[DFT (LDA)] Ti₃Ir₂Pd (space group P4/mmm), (110) slab, 8.1 Å film: vacuum work function = 3.8 eV
[hybrid DFT (HSE06)] Zr₃Ni₂Si₄ (space group C2/m), (010) slab, 7.8 Å film: vacuum work function = 4.3 eV
[DFT (r2SCAN)] ScPdP (space group P-62m), (10-10) slab, 11.3 Å film: vacuum work function = 2.9 eV
[DFT (r2SCAN)] FeAlGe (space group P4/nmm), (001) surface, 5.5 Å film: vacuum work function = 4.0 eV